First-principles data

Task: estimate the r²SCAN result for Sc2HfTiIr4 [Pm].
Answer: B0 195 GPa

Task: estimate the r2SCAN+rVV10 result for F4InO2Sb [P2/c, #13].
Answer: B0 59 GPa

Q: What does r²SCAN give for O4ThTi [I4_1/amd, #141]?
A: The B0 is 165 GPa.

Q: What does r²SCAN give for NbOSc3 [Pm-3m, #221]?
A: The B0 is 106 GPa.

Task: estimate the r2SCAN+rVV10 result for AgIn3P2Te2 [P-4m2, #115].
Answer: B0 56 GPa

Q: What does r²SCAN give for AsNiSc [F-43m, #216]?
A: The B0 is 127 GPa.

Task: estimate the r²SCAN result for Pd3Se2 [R32, #155].
Answer: B0 98 GPa

Q: What does r²SCAN give for BaInI3 [Pnma]?
A: The B0 is 13 GPa.

Q: What does r²SCAN give for Co4GeP3 [P2_1/m, #11]?
A: The B0 is 195 GPa.

Q: What does r²SCAN give for Au3Y [I4/mmm, #139]?
A: The B0 is 112 GPa.

Q: What does r2SCAN+rVV10 give for As2GaIn2LiTe2 [P-4m2, #115]?
A: The B0 is 42 GPa.

Q: What does GGA-PBEsol give for LaO4Pa [R-3m, #166]?
A: The B0 is 190 GPa.

Task: estimate the r2SCAN+rVV10 result for CsLiSe3U [Cmcm, #63].
Answer: B0 29 GPa

Task: estimate the r2SCAN+rVV10 result for Mg7Hg8TcSe8S8 [R3m].
Answer: B0 54 GPa

Task: estimate the r²SCAN result for CsSc4FeOsTe2 [P4/mmm].
Answer: B0 36 GPa

Task: estimate the r²SCAN result for BiKS2 [C2/m, #12].
Answer: B0 41 GPa